Computed values

According to HSE06, Zn substituting for Sn in rutile stannic oxide (charge 0, spin 1, about C2v symmetry, nucleus: Sn with 6 O at 2.01 to 2.14 Å, 2.14 Å from the atom with the most spin, mean of 2 alike) (remark: a lower, rearranged state exists; the isotropic part lacks core polarization) has an isotropic ¹¹⁹Sn hyperfine coupling constant A_iso of 76.2 MHz and an anisotropic ¹¹⁹Sn hyperfine coupling constant b (A∥ = a + 2b) of 2.85 MHz.